| Compound | Case | Functional | Expectation value of S² (1 Å apart) | Expectation value of S² (1.1 Å apart) | Expectation value of S² (1.2 Å apart) | Expectation value of S² (1.3 Å apart) | Expectation value of S² (1.4 Å apart) | Expectation value of S² (1.5 Å apart) |
|---|---|---|---|---|---|---|---|---|
| an isolated pair of neutral Ta and Pb atoms | lowest electronic state found, spin-unrestricted | scalar-relativistic r2SCAN | 0.75 | 0.75 | 3.76 | 3.77 | 3.79 | 3.80 |